Computed values

transition-state theory on RPBE//r2SCAN+rVV10 predicts that the etch step (*Si)CF3 + HF(g) → *SiF + CHF3(g) (HF breaking the last C-Si back bond; once the site has reacted with 2 F2; C in place of the reacting Si atom) on Si(100)-2×1 with the dangling bond of every dimer atom saturated by one F (1.18 nm² cell) (remark: r2SCAN+rVV10 missed its lab check on barriers) has a log base 10 of the number of barrier crossings per second per open site from the gas at 25 °C and 1 Torr of -28.8, a log base 10 of the number of barrier crossings per second per open site from the gas at 250 °C and 1 Torr of -15.0 and a log base 10 of the number of barrier crossings per second per open site from the gas at 600 °C and 1 Torr of -7.6.

transition-state theory on HSE06-D3(BJ)//r2SCAN+rVV10 with a CCSD(T) cluster correction predicts that the etch step (*O)SiF3 + CF2(g) → SiF3-CF2-*O (CF2 inserting into the Si-O back bond; once the site has reacted with 1 HF) on α-quartz SiO2(0001) with 9.7 F per nm² (1.44 nm² cell) (remark: r2SCAN+rVV10 missed its lab check on barriers) has a log base 10 of the number of barrier crossings per second per open site from the gas at 25 °C and 1 Torr of -25.5, a log base 10 of the number of barrier crossings per second per open site from the gas at 250 °C and 1 Torr of -14.5, a log base 10 of the number of barrier crossings per second per open site from the gas at 600 °C and 1 Torr of -8.4, a log base 10 of the per-second reaction rate constant of the adsorbed species at 25 °C of -17.8 and a log base 10 of the per-second reaction rate constant of the adsorbed species at 250 °C of -5.9.

transition-state theory on r2SCAN+rVV10 predicts that the reaction N-SiH2(NEt2)* + NH2 → N-SiH(NEt2)* + NH3 (hydrogen abstraction by a radical; following N-H* + SiH2(NEt2)2 → N-SiH2(NEt2)* + HNEt2; the grafted Si is bonded to one NH of the surface) on (0001) surface of β-Si3N4 covered with NH2 (6.0 nm⁻²) and NH (6.0 nm⁻²) (1.50 nm² cell) (remark: not checked against measurements) has a decadic logarithm of the rate of passage over the barrier (s⁻¹ per empty site) starting from gas at 1 Torr and 300 °C of 5.1 and a decadic logarithm of the rate of passage over the barrier (s⁻¹ per empty site) starting from gas at 1 Torr and 400 °C of 4.9.

transition-state theory on HSE06-D3(BJ)//r2SCAN+rVV10 predicts that the etch step (*Si)2Ge(OH)2 + H2O(g) → (*Si)Ge(OH)3 + *SiH (H2O breaking the Ge-Si back bond; once the site has reacted with 1 H2O) on dimerized Si0.5Ge0.5(100)-(2×1) with all dimer atoms singly capped by hydrogen (at the Ge that starts bonded to O at 1.79, O at 1.80, Si at 2.40 and Si at 2.41 Å, whose 2.41 Å bond breaks, 1.22 nm² cell) (remark: r2SCAN+rVV10 missed its lab check on barriers; one random arrangement of the alloy) has a log base 10 of the number of barrier crossings per second per open site from the gas at 25 °C and 1 Torr of -19.7, a log base 10 of the number of barrier crossings per second per open site from the gas at 250 °C and 1 Torr of -10.5, a log base 10 of the number of barrier crossings per second per open site from the gas at 600 °C and 1 Torr of -5.5, a log base 10 of the per-second reaction rate constant of the adsorbed species at 25 °C of -16.0, a log base 10 of the per-second reaction rate constant of the adsorbed species at 250 °C of -4.0 and a log base 10 of the per-second reaction rate constant of the adsorbed species at 600 °C of 2.4.

transition-state theory on HSE06-D3(BJ)//r2SCAN+rVV10 gives the reaction H2O(g) → OH* + H* (dissociative adsorption) at neighbouring atoms of two dimers in one row (bare Ge and bare Ge) on clean Ge(001)-2×1 (2.56 nm² cell) (remark: r2SCAN+rVV10 missed its lab check on barriers) a decadic logarithm of the rate per available site in 1/s, from the gas phase over the barrier, at 1 Torr and 300 °C of -0.9, a decadic logarithm of the rate per available site in 1/s, from the gas phase over the barrier, at 1 Torr and 400 °C of -0.5, a decadic logarithm of the rate per available site in 1/s, from the gas phase over the barrier, at 1 Torr and 500 °C of -0.2, a log10[k(300 °C)/s⁻¹], starting from the adsorbed state of 4.7, a log10[k(400 °C)/s⁻¹], starting from the adsorbed state of 5.7 and a log10[k(500 °C)/s⁻¹], starting from the adsorbed state of 6.5.